Simulation summary

Crystal	Space group	System	Theory	Remark	Result
clean (0001) facet of Ru	-	reaction HfCp(NMe2)3 → Hf(C5H5)(NMe2)2* + NMe2* (HfCp(NMe2)3 = (cyclopentadienyl)tris(dimethylamido)hafnium) at a full inhibitor layer of butanoic acid (bound by nPrCOOH → C4H7O2* + ½ H2; 6.3 per nm²), less one molecule per cell,, simulation cell cross-section 1.57 nm²	optB88-vdW//r2SCAN+rVV10	not checked against measurements; from a constrained structure, not a true saddle	apparent barrier (transition state vs. separated reactants) 5.16 eV; activation barrier from the adsorbed state 5.99 eV; ETS(inhibited) − ETS(uninhibited), each at its best site 6.87 eV
amorphous oxide with a metal composition of In:Ga:Zn = 5:1:3	-	In atom (neighbours O at 2.05, 2.13, 2.13, 2.14 and 2.33 Å; nearest metal Zn at 2.89 Å; 2.25 Å from the defect) at an O vacancy (charge +1; the missing O was bonded to 3 In and 1 Zn; nearest metals Zn at 1.9 Å, In at 2.1 Å, In at 2.2 Å, In at 2.8 Å and Zn at 3.0 Å)	LAK on r2SCAN geometries	not checked against measurements; a learned potential made the glass; it may ionize in a larger cell; the isotropic part lacks core polarization; this form is never the stable one in HSE06	A_iso(¹¹⁵In) 101 MHz; ¹¹⁵In hyperfine coupling tensor principal component (smallest in magnitude) 95.0 MHz; principal value of A(¹¹⁵In) with the second-largest magnitude 96.0 MHz; A_max(¹¹⁵In) (hyperfine principal value of largest magnitude) 111 MHz
atomic N adsorbed on aminated monoclinic HfO2(001), with 3.8 bridging NH2 and 3.8 bridging OH per nm²	-	adsorbate density 0.95 nm^-2	rev-vdW-DF2//r2SCAN+rVV10	not checked against measurements; the surface is metastable, as it has a lower form; at best metastable, as a reacted form is lower in r2SCAN+rVV10; a bond of the surface opens	ΔE_ads (negative means binding) -1.91 eV; adsorption energy E_ads, with ½ E(N2) as the adsorbate reference 3.24 eV
MgO	Fm-3m	P on O's site, charge +2, spin 1/2, about C2 symmetry, nucleus: O with 6 Mg at 2.08 to 2.14 Å, 3.22 Å from the atom with the most spin, mean of 2 alike	HSE06	this charge is never the stable one	¹⁷O principal hyperfine coupling constant (smallest in magnitude) -2.67 MHz; principal component of A(¹⁷O) with the second-largest magnitude -2.69 MHz; largest-magnitude principal value of the ¹⁷O hyperfine tensor -12.6 MHz; core contribution to the ¹⁷O Fermi contact term 2.56 MHz
hydroxylated (0001) surface of α-Al2O3 at a bridging OH coverage of 15.3 nm⁻²	-	band of the antisymmetric deformation of CH3 bonded to Si (6 modes per cell) at the reacting site after the step O-H* + SiMe3(NMe2) → O-SiMe3* + HNMe2, supercell cross-section 1.4 nm²	r2SCAN+rVV10	not checked against measurements; the product may have lower forms	integrated IR absorption intensity per cell, polarised along the surface normal 6.2 km/mol
am-InGaZnO4	-	O atom (neighbours Ga at 1.85 Å (which has 4 O), Ga at 1.86 Å (3 O), Zn at 1.98 Å (4 O); 2.42 Å from the defect) at an O vacancy (charge +1; the missing O was bonded to 2 Ga and 2 Zn; nearest metals Ga at 1.6 Å, Zn at 1.9 Å, Zn at 2.4 Å, Ga at 2.4 Å and Zn at 3.5 Å)	LAK on r2SCAN geometries	not checked against measurements; a learned potential made the glass; this form is never the stable one in HSE06	A_iso(¹⁷O) -43.8 MHz; principal ¹⁷O hyperfine coupling constant of smallest magnitude -33.2 MHz; principal value of A(¹⁷O) with the second-largest magnitude -33.6 MHz; ¹⁷O hyperfine principal value (largest in magnitude) -64.8 MHz
rocksalt lanthanum monotelluride	Fm-3m, no. 225	-	r2SCAN + Boltzmann transport with electron-phonon scattering	this method missed its lab check; without dispersion, so weakly bound layers or chains may lie too far apart	intrinsic (phonon-limited) resistivity ρ at 295 K 28.6 μΩ cm; electron mean free path λ at 295 K, from the ρλ product and the phonon-limited resistivity 4.93 nm
gas-phase ligand exchange Pt(acac)2 + AlH(CH3)2 → PtH(acac) + Al(acac)(CH3)2	-	acac: acetylacetonate	ωB97M-V//ωB97X-D3(BJ)	not checked against measurements	298 K activation enthalpy for the singlet channel measured from the separated-reactant asymptote -22.9 kJ mol⁻¹
bare TiN(100)	-	reaction Ru(EtCp)(dmpd) → Ru(EtCp)* + dmpd* (Ru(EtCp)(dmpd) = (2,4-dimethylpentadienyl)(ethylcyclopentadienyl)ruthenium) at a full inhibitor layer of butanal (bound by butanal → C4H7O* + ½ H2; 5.6 per nm²), less one molecule per cell,, 1.78 nm² cell	r2SCAN+rVV10	not checked against measurements; from a constrained structure, not a true saddle	apparent barrier (transition state vs. separated reactants) 4.91 eV; activation barrier from the adsorbed state 5.70 eV; ETS(inhibited) − ETS(uninhibited), each at its best site 4.82 eV
H3PO4-facilitated splitting of the BF2-OSi(OH)3 cluster (borosilicate glass model) at its B-O linkage by a water molecule in aqueous medium	-	associative pathway, 3 additional explicit waters, etchant concentration 1 mol/L	PBE0-D3(BJ)/SMD//B3LYP-D4	this method missed its lab check; no saddle was found, so a constrained structure stands in for it; in ωB97M-V/SMD it lies below a neighboring minimum, so is no barrier from that side	Gibbs energy of activation Δ‡G for TS1 measured from the isolated reactants (formation of the B-O bond, 25 °C) 7.9 kJ mol⁻¹
zinc-blende GeSi	F-43m	Er on Si's site, ordered model, charge -1, Er relaxed off the site, no free-carrier scattering, 1e20 defects/cm³, 300 K, relaxation-time approximation	r2SCAN + T-matrix and Boltzmann transport	this method missed its lab check on dopants that give free carriers; the real, disordered material conducts heat much less well; rough, as an atom is too loosely held to be harmonic	50% accumulation frequency of the lattice thermal conductivity 2.6 THz; phonon MFP at 50% thermal conductivity accumulation 60 nm
(10-10)-oriented 180° domain wall in GaN with the wurtzite structure	-	m-plane IDB*, +4% basal-plane biaxial strain	r2SCAN+rVV10	-	mean Ga bond length inside a domain 1.985 angstrom; average gallium bond length at the domain wall 1.983 angstrom; mean bond length about Ga atoms at the energy maximum along the wall-migration path 1.997 angstrom
gaseous PtH(CH2CHCH2)2I	-	-	ωB97X-D3(BJ)	a species has a lower, rearranged form	magnitude of the dipole moment 5.97 D
electrode reaction [Mn(HO2)2(H2O)4]⁺ + e⁻ = [Mn(HO2)2(H2O)4] in aqueous solution	-	ligand, in any protonation state: peroxide	r2SCAN-D4/SMD//B3LYP-D4 with 12 explicit outer waters	the method's mean absolute error on like measurements is 0.30 V	E°_red (vs. SHE) -0.15 V
reaction of the NH2O⁻ anion with Si(OH)2F–OSi(OH)3 (model compound for SiO2) that cleaves the Si–O linkage in water	-	associative pathway, 3 additional explicit waters, etchant concentration 1 mol/L	PBE0-D3(BJ)/SMD//B3LYP-D4	this method missed its lab check; the change with temperature is unreliable	log10(k_Eyring/s⁻¹) per bond at 80 °C with 1 mol/L etchant 2.3
the gas-phase reaction WOF4 + NH3 → WOF3(NH2) + HF	-	-	PBE0-D3(BJ)	-	modulus of the imaginary harmonic frequency of the transition structure 321 cm-1; r‡(N···H), breaking 1.492 angstrom; r‡(W···F), breaking 2.252 angstrom; F···H separation in the TS structure for the nascent bond 1.031 angstrom; W···N separation in the TS structure for the nascent bond 2.023 angstrom
Si(110) surface with all other sites capped by H	-	band of the antisymmetric Si-H stretch of SiH3 bonded to Si (one mode per cell) at the reacting site after the step Si2H6(g) → Si2H5* + H* (at two bonded surface atoms (bare Si and bare Si)), supercell cross-section 1.3 nm²	rev-vdW-DF2	not checked against measurements; the product may have lower forms	integrated IR absorption intensity per cell, polarised along the surface normal 1.8 km/mol
CF2 on an a-SiO2 surface with an OH density of 4.1 nm⁻²	-	adsorbed as the whole molecule, 0.69 per square nanometre	rev-vdW-DF2//r2SCAN+rVV10	the same calculation in r2SCAN+rVV10 missed its lab check; one small patch, and a learned potential made the glass; the surface is metastable, as it has a lower form; at best metastable, as a reacted form is lower in r2SCAN+rVV10	ΔE_ads (negative means binding) -0.50 eV
the gas-phase dissociation SiH2(NEt2)⁺ → SiH2⁺ + NEt2	-	-	ωB97M-V//ωB97X-D3(BJ)	not checked against measurements	dissociation energy D_0 5.81 eV
one Rh atom on free-standing monolayer 1H-MoS2 with one S vacancy in the top face, under 6% biaxial tensile strain	-	transition-state structure for through-plane migration across the sheet	r2SCAN+rVV10	-	sheet deformation energy 2.07 eV
elementary step CH3C(O)2CC(CH2)O* + * → CH3C(O)O* + CH2C(C)O* on Rh(211)	-	-	optB88-vdW//rev-vdW-DF2	not checked against measurements	surface reaction energy ΔE, each adsorbate in its own cell -1.36 eV
V_O in a-Ga2O3	-	180-atom supercell, sample 4	HISS + transition-state theory with r2SCAN prefactors	a learned potential made the glass; not checked against measurements; corrected for the glass's own relaxation; a lower path may be missing	log10 of the defect diffusion coefficient in cm²/s for charge state +2 at 100 °C -25.5; log10 of the defect diffusion coefficient in cm²/s for charge state +2 at 200 °C -20.2; log10 of the defect diffusion coefficient in cm²/s for charge state +2 at 300 °C -16.8; log10 of the defect diffusion coefficient in cm²/s for charge state +2 at 400 °C -14.4
wz-CoO(0001) with 5.7 bridging OH nm⁻², as a model of the native oxide on cobalt	-	reaction RuCp2 → C10H9Ru* + H* (by C-H scission, and then H2O leaves to the gas, taking the surface's OH with it; RuCp2 = bis(cyclopentadienyl)ruthenium), simulation cell cross-section 1.40 nm²	HSE06-D3(BJ)//r2SCAN+rVV10	not checked against measurements	reaction energy from the separated reactants to the adsorbed products -0.54 eV; energy of the separated products relative to the separated reactants 0.58 eV; E_des of the gaseous product 1.12 eV
gas-phase reaction RuCpEt(CO)2 → RuCpEt(CO) + CO	-	-	a collision-limit estimate on CCSD(T)//PBE0-D3(BJ)	not checked against measurements	upper bound on log10(k∞/s⁻¹) at 200 °C 2.4; upper bound on log10(k∞/s⁻¹) at 300 °C 5.1; upper bound on log10(k∞/s⁻¹) at 400 °C 7.0
H interstitial in amorphous Ga-Zn-O (Ga:Zn = 1:1)	-	-	r²SCAN	a learned potential made the glass; not checked against measurements; some of its traps are shallow in r2SCAN, and may ionise in a larger cell	standard deviation over sites of the energy difference ΔE (hydroxyl adjacent to two trapped electrons minus hydride) at charge -1 0.40 eV
vacant O site near the boundary between non-crystalline HfO2 and non-crystalline Al2O3	-	0.9 Å into the amorphous Al2O3 from interface 1, total charge 0, reaction: the O vacancy + H2 → 2 H on its cations	RPBE	one path at one site in one model; the products have a lower arrangement; not checked against measurements	final-state energy relative to the isolated neutral site and gas-phase H2 0.30 eV
the gas-phase ion-pair formation e⁻ + Ir(SiH3)(CO) → Ir(SiH3)⁻ + CO⁺ + e⁻	-	-	B2GP-PLYP-D3(BJ)//ωB97X-D3(BJ)	not checked against measurements	Eth (thermochemical, 0 K) 14.90 eV
one Ar atom on free-standing graphene with a divacancy whose 4 rim atoms are replaced by O	-	at the physisorption minimum	r2SCAN+rVV10	-	total spin moment Ms 0.00 μB
gaseous Cu(hfac)(vtms)	-	name: (hexafluoroacetylacetonato)(vinyltrimethylsilane)copper	ωB97M-V//ωB97X-D3(BJ)	not checked against measurements	vertical EA 0.80 eV; adiabatic electron affinity (EA_a) 1.36 eV; anion vertical detachment energy 1.77 eV
hexagonal La2O3	P-3m1	vacancy of La next to a vacancy of O, in its lowest form at each charge	DD-r2SCAN	not checked against measurements	ε(−/2−) − Ev 4.79 eV; dε(-1/-2)/dP, referenced to the VBM 0 meV/GPa; pressure coefficient of the depth of the (-1/-2) charge transition level below the conduction band edge 3 meV/GPa
dissociative electron attachment to gas-phase SiBrI yielding Br⁻ and SiI	-	-	CCSD(T)//ωB97X-D3(BJ)	not checked against measurements	Eth (thermochemical, 0 K) 0.27 eV
H interstitial in 1:3:6 (In:Ga:Zn) amorphous In-Ga-Zn oxide	-	154-atom model no. 6, EF = E_CBM, chemical potential from ½H2	DD-PBE0	a learned potential made the glass; the activation energy is too high, to judge by measurements	formation plus migration energy for long-range diffusion, from the lowest-energy site, charge state +1 0.89 eV